Crystal, Space group, System, measured, Method, Remark, Result
tetragonal LaAgOSe, No. 129, [001] axis strained uniaxially by -1%, -, r2SCAN+D3(BJ)-ATM, -, "E(ε) − E(0) 0.390 meV atom⁻¹; uniaxial stress (+ tensile, − compressive) -0.626 GPa"
monoclinic CsAgO2, No. 15, -, -, MACE-MPA-0 (machine-learned potential), -, mean atomic volume 25.8 Å^3/atom
orthorhombic BaYAuTe3, No. 63, -, -, DFT-PBEsol, -, B_0 41 GPa
Ga2AlP2N, Imm2, -, -, DD-RSH-CAM, -, calculated bandgap energy 1.26 eV
monoclinic Ru4As6BiP, No. 8, -, -, r2SCAN-L, -, CBM effective mass 0.84 m0
rhombohedral Ga3AlP4, No. 160, [0001] axis strained uniaxially by -1.6%, -, DFT-PBEsol, -, average transverse strain 0.326 %
monoclinic SnMoS4, No. 8, -, -, HISS+SOC, -, D(E) averaged from about 0.2 eV below to about 0.2 eV above E_F 0.231 states/eV per atom
MgCd4Se5, R3m, +2.4% biaxial strain in the (0001) plane, -, DFT-r2SCAN, -, E(ε) − E(0) 8.619 meV atom⁻¹; direction-averaged in-plane stress σ_ip (positive for tension) 1.996 GPa
PdHgF6, R-3, on the lattice of NiHgF6, -, DFT-PBEsol, -, "lowest ω_opt(Γ) (< 0 if imaginary) 98.43 cm^-1; mean electronic dielectric constant ε_∞ 4.308; n_avg (long-wavelength limit, mean over directions) 2.075; n_e − n_o 0.050"
rhombohedral BaSrNBr, No. 160, -, -, DFT-PBEsol, -, "n_avg (long-wavelength limit, mean over directions) 2.364"
tetragonal Cs2AlCl5, No. 107, -, -, DFT-r2SCAN, without LO-TO splitting, ω_max(Γ) 446 cm^-1
hexagonal SrRu3Ga2, No. 191, -, -, DFT-r2SCAN, doubtful; without LO-TO splitting, ω_max(Γ) 268 cm^-1
CaO, P42/mnm, -, "CaO (phase not stated): smallest direct gap = 6.88 eV (2 K, at X)", r2SCAN+SOC, -, calculated E_g (direct) 3.553 eV
tetragonal TiNbRu2, No. 123, applied [100]–[001] shear of +3.6%, -, DFT-r2SCAN, without LO-TO splitting, ω_max(Γ) 258 cm^-1
tetragonal LaPtBN, No. 129, -, -, MACE-MPA-0 (machine-learned potential), -, single-crystal elastic constant C44 57.27 GPa; isotropic Poisson ratio (VRH) 0.301; isotropic aggregate V_P 4.728 km/s; S-wave velocity of the polycrystalline material 2.520 km/s; elastic Debye temperature θ_D 342.3 K
orthorhombic Sn7C, No. 25, [001] axis strained uniaxially by +0.75%, -, DFT-HSE06, without LO-TO splitting, ω_max(Γ) 521 cm^-1
HfTiAl2, P4/mmm, -, -, r2SCAN-L, -, D(E) averaged from about 0.2 eV below to about 0.2 eV above E_F 0.769 states/eV per atom; mean Fermi speed 4.271 10⁵ m/s
monoclinic Na2HgSiS3Se, No. 8, -, -, DFT-r2SCAN, without LO-TO splitting, ω_max(Γ) 539 cm^-1
orthorhombic La2Ti4CoIr3, No. 38, -, -, PET-OMat-S (machine-learned potential), -, ΔH_f -0.66 eV per atom
Cs2KRhCl6, Fm-3m, -, -, DFT-PBEsol, -, "lowest ω_opt(Γ) (< 0 if imaginary) 21.23 cm^-1; mean electronic dielectric constant ε_∞ 3.210; n_avg (long-wavelength limit, mean over directions) 1.792; n_e − n_o 0.000"
triclinic Au6ZnCu2, No. 2, -, -, DFT-PBEsol, -, B_0 164 GPa
tetragonal TiRh4Al3, No. 139, -, -, DFT-r2SCAN, -, lowest ω_opt(Γ) (< 0 if imaginary) 137.3 cm^-1
Sr3PbSe4, P4/mmm, -, -, TASK, -, calculated E_g (direct) 2.275 eV
orthorhombic Hf2Zr2CN, No. 65, -, -, DFT-r2SCAN, -, mean atomic volume 16.2 Å^3/atom
WZ GaAs, -, "biaxial ε_∥ = -3%, (11-20) plane", -, PET-OMAD-S+D3(BJ) (machine-learned potential), -, lowest ω_opt(Γ) (< 0 if imaginary) 45.29 cm^-1
monoclinic K6PbGeSe6, No. 8, -, -, PBEsol+D3(BJ), doubtful: it includes the strain energy of another functional's geometry, ΔH_f -0.92 eV per atom
tetragonal SrSnN2, No. 122, -, -, DFT-PBEsol, -, ΔH_f -0.45 eV per atom
orthorhombic GeSi3, No. 51, -, -, CAM-B3LYP, -, calculated E_g (direct) 3.869 eV
trigonal In2Au2Pd, No. 164, -, -, MACE-MPA-0 (machine-learned potential), -, mean atomic volume 21.4 Å^3/atom
LaCu2GaGe, I4mm, -, -, PET-OMAD-S (machine-learned potential), -, ΔH_f -0.51 eV per atom
rhombohedral ZnLa2SiO6, No. 148, -, -, DFT-PBEsol, -, CBM effective mass 1.55 m0
orthorhombic SnSe, No. 62, "uniaxial [100] strain of +1.6%, laterally clamped", unstrained SnSe (Pnma): smallest direct gap = 1.3 eV, GW (G0W0 from r2SCAN), -, calculated E_g (direct) 1.452 eV